[GGA-PBE] HfZrGe2S2 [P4mm], neutral S-on-Ge antisite defect, 24-atom cell: average outward displacement of the defect's nearest neighbors = 0.011 angstrom, maximum displacement of a host atom from its unrelaxed position = 0.045 angstrom
[GGA-PBE] HfZr6C2N5 [P1], neutral N vacancy (site 5 of 5), 28-atom cell: average outward displacement of the defect's nearest neighbors = 0.065 angstrom, maximum displacement of a host atom from its unrelaxed position = 0.078 angstrom
[DFT-LDA] CuAu-ordered Ga2PAs [P-4m2], neutral P vacancy, 32-atom cell: average outward displacement of the defect's nearest neighbors = -0.225 angstrom, maximum displacement of a host atom from its unrelaxed position = 0.247 angstrom
[GGA-PBEsol] HfSnO4 [Cm], neutral O vacancy (site 2 of 8), 36-atom cell: average outward displacement of the defect's nearest neighbors = 0.019 angstrom, maximum displacement of a host atom from its unrelaxed position = 0.140 angstrom
[r2SCAN meta-GGA] WPt2 [Immm], neutral W vacancy, 27-atom cell: average outward displacement of the defect's nearest neighbors = -0.003 angstrom, maximum displacement of a host atom from its unrelaxed position = 0.061 angstrom
[PBE+D3(BJ)] Mg2Cl3Br [P3m1], neutral Cl vacancy (site 2 of 3), 24-atom cell: average outward displacement of the defect's nearest neighbors = -0.048 angstrom, maximum displacement of a host atom from its unrelaxed position = 0.051 angstrom
[r2SCAN meta-GGA] MgZnO2 [P4/mmm], neutral Zn vacancy, 32-atom cell: average outward displacement of the defect's nearest neighbors = 0.134 angstrom, maximum displacement of a host atom from its unrelaxed position = 0.139 angstrom
[GGA-PBEsol] AuCu3-type YIn3 [Pm-3m], neutral Y vacancy, 32-atom cell: average outward displacement of the defect's nearest neighbors = -0.098 angstrom, maximum displacement of a host atom from its unrelaxed position = 0.098 angstrom
[GGA-PBE] Ga2Al2P3As [Pmm2], neutral Al-on-P antisite defect (site 1 of 2), 32-atom cell: average outward displacement of the defect's nearest neighbors = 0.111 angstrom, maximum displacement of a host atom from its unrelaxed position = 0.222 angstrom
[PBE+D3(BJ)] Ga4Se3S [P3m1], neutral S vacancy, 32-atom cell: average outward displacement of the defect's nearest neighbors = -0.152 angstrom, maximum displacement of a host atom from its unrelaxed position = 0.152 angstrom
[GGA-PBEsol] InGaAlP3 [P3m1], neutral Al vacancy (site 2 of 2), 36-atom cell: average outward displacement of the defect's nearest neighbors = -0.078 angstrom, maximum displacement of a host atom from its unrelaxed position = 0.222 angstrom
[GGA-PBEsol] ScSi2NbTe8 [Cm], neutral Si vacancy (next to 1 Sc and 3 Te), 36-atom cell: average outward displacement of the defect's nearest neighbors = -0.011 angstrom, maximum displacement of a host atom from its unrelaxed position = 0.213 angstrom
[GGA-PBEsol] Mg3Li2Au [P-3m1], neutral Mg vacancy (14-fold site), 36-atom cell: average outward displacement of the defect's nearest neighbors = -0.195 angstrom, maximum displacement of a host atom from its unrelaxed position = 2.194 angstrom
[r2SCAN+D3(BJ)] Hf2Sn2S3Se5 [Pm], neutral S vacancy (site 3 of 3), 24-atom cell: average outward displacement of the defect's nearest neighbors = 0.083 angstrom, maximum displacement of a host atom from its unrelaxed position = 0.448 angstrom
[r2SCAN meta-GGA] In6PAs5 [Cm], neutral In vacancy (site 5 of 6), 36-atom cell: average outward displacement of the defect's nearest neighbors = -0.292 angstrom, maximum displacement of a host atom from its unrelaxed position = 0.324 angstrom
[GGA-PBEsol] Ba2CuScO4 [P4/mmm], neutral Cu vacancy, 32-atom cell: average outward displacement of the defect's nearest neighbors = 0.160 angstrom, maximum displacement of a host atom from its unrelaxed position = 0.160 angstrom